First-principles data

LAK on r2SCAN geometries run on low-density amorphous InGaZnO4 (5.24 g/cm³), O atom (bonded to 3 In; 3.52 Å from the defect) at interstitial H (charge -1; as H on metal; nearest metals In at 1.9 Å, In at 2.1 Å, Ga at 3.1 Å, Zn at 3.3 Å and Zn at 3.5 Å) (remark: such values missed their lab check; a learned potential made the glass; usually not the lowest form at this charge) finished: NQCC C_Q for ¹⁷O = 4.22 MHz